DFT results

DFT-r2SCAN predicts that AlGaIr4Sc2 (P4/mmm, No. 123) has a CIELAB red-green coordinate a* of -7.
DFT-r2SCAN gives Al2NiCo (P4/mmm, No. 123) a CIELAB b* of 0.00.
DFT-r2SCAN gives Sn4La10O3 (I4/mmm, No. 139) a CIELAB red-green coordinate a* of 3.
DFT-r2SCAN predicts that Au2Ag (Immm, No. 71) has a CIELAB red-green coordinate a* of 3.
DFT-r2SCAN gives pyrite cobalt disulphide a CIELAB red-green coordinate a* of 1, a CIELAB b* of -3 and a CIELAB chroma C* of 3.
DFT-r2SCAN gives AlPt5Ge (P4/mmm, No. 123) a CIELAB b* of -3.
DFT-r2SCAN predicts that chromium germanium carbide MAX phase has a CIELAB red-green coordinate a* of 2.
DFT-r2SCAN gives Hg4RaF12 (Im-3m, No. 229) a CIE L* of 18, a CIELAB red-green coordinate a* of 31, a CIELAB b* of 19 and a CIELAB chroma C* of 36.
DFT-r2SCAN predicts that Tl3Y5 (P63/mcm, No. 193) has a CIELAB red-green coordinate a* of 4.
DFT-r2SCAN gives FeCoIrGa (F-43m) a CIELAB red-green coordinate a* of -5, a CIELAB b* of 5 and a CIELAB chroma C* of 8.
r2SCAN+rVV10 predicts that antiperovskite InLa3O (Pm-3m, No. 221) has a CIELAB b* of -2.
DFT-r2SCAN predicts that Sn3NiHf5 (P63/mcm, No. 193) has a CIELAB red-green coordinate a* of -2.
DFT-r2SCAN predicts that AgCu7 (C2/m, No. 12) has a CIELAB red-green coordinate a* of 0.00.
DFT-r2SCAN gives CePtSn (Pnma) a CIELAB b* of 5 and a CIELAB chroma C* of 5.
DFT-r2SCAN gives PdCo8 (I4/mmm, No. 139) a CIELAB red-green coordinate a* of 0.00, a CIELAB b* of 2 and a CIELAB chroma C* of 2.
DFT-r2SCAN predicts that PtTa3 (Pm-3n, No. 223) has a CIELAB b* of -3.
DFT-r2SCAN gives Pd7Co (Fm-3m, No. 225) a CIE L* of 86, a CIELAB red-green coordinate a* of 1, a CIELAB b* of 4 and a CIELAB chroma C* of 4.
DFT-r2SCAN gives PdIr2Mg3Y3 (P-62m, No. 189) a CIELAB red-green coordinate a* of 4 and a CIELAB chroma C* of 4.
DFT-r2SCAN predicts that τ-Ni20Hf3B6 has a CIELAB b* of 7.
DFT-r2SCAN gives Hf4C3N (Pm-3m) a CIELAB chroma C* of 2.
DFT-r2SCAN predicts that MgCo6Ge6 (P6/mmm) has a CIELAB b* of 5.
DFT-r2SCAN gives AlBaF6 (R-3m, No. 166) a CIELAB red-green coordinate a* of 8, a CIELAB b* of -11 and a CIELAB chroma C* of 14.
DFT-r2SCAN predicts that Ni6InAl (P4/mmm) has a CIELAB b* of 8.
DFT-r2SCAN predicts that Ni2ErGe2 (I4/mmm, No. 139) has a CIELAB red-green coordinate a* of 3 and a CIELAB b* of -2.
DFT-r2SCAN gives Co2PrGe2 (I4/mmm, No. 139) a CIELAB chroma C* of 4.
DFT-r2SCAN gives MgTaPt6 (P4/mmm) a CIELAB red-green coordinate a* of 1.
DFT-r2SCAN predicts that Ni8N (Fm-3m, No. 225) has a CIELAB red-green coordinate a* of 2.
DFT-r2SCAN predicts that MgGd (P4/mmm, No. 123) has a CIELAB red-green coordinate a* of 3.
DFT-r2SCAN gives Mn3Co4Ge (I4/mmm) a CIELAB red-green coordinate a* of -6, a CIELAB b* of -5 and a CIELAB chroma C* of 8.
DFT-r2SCAN predicts that In5Ni6Mg (Immm, No. 71) has a CIELAB b* of 7.
DFT-r2SCAN gives Co5B2P (I4/mcm, No. 140) a CIELAB chroma C* of 6.
DFT-r2SCAN predicts that AlFe6Si (P4/mmm, No. 123) has a CIELAB b* of 0.00.